rVV10 gives a freestanding sheet of orthorhombic Sn3CuO4 [Amm2] (1-layer) a calculated energy gap of 0.00 eV.
PBEsol predicts that the (11-20) surface of Sc2Te3 [R-3] (10.6 Å film) has an E_vac − E_CBM of 4.95 eV.
HISS predicts that a freestanding sheet of rhombohedral CoO8Cl2 [R-3] (number of layers: 2) has an E_vac − E_CBM of 3.88 eV.
mBEEF predicts that monoclinic La2Sc2N2O3 [Cm] (remark: doubtful: it includes the strain energy of another functional's geometry) has a mixing enthalpy with respect to C2/m La4N2O3 and C2/m Sc4N2O3 of 109.4 meV atom⁻¹.
r²SCAN predicts that the (100) surface plane of tetragonal Th2NBiO [I-4m2] (4.1 Å thick layer) has an E_vac − E_CBM of 1.99 eV.
HSE06 predicts that the Cu_Pd defect (12-fold site) in tetragonal Pd5HgAs [P4/mmm] (1-in-20 replacement) has a substitutional energy of 0.31 eV.
r2SCAN+D3(BJ) predicts that orthorhombic Al3B2P5 [Imm2] (remark: doubtful: it includes the strain energy of another functional's geometry) has a heat of formation of -0.44 eV/atom.
PBEsol predicts that Zr2PdGe2 [P4/mbm] has a DOS within ~0.4 eV of EF of 0.471 states/eV per atom.